{"formula": "orthorhombic Ta5Nb7", "sg": "Cmmm", "xc": "DFT (r2SCAN)", "states at Fermi level with spin-orbit coupling [per eV per atom]": 1.35, "cohesive energy with spin-orbit coupling [eV/atom]": 6.84}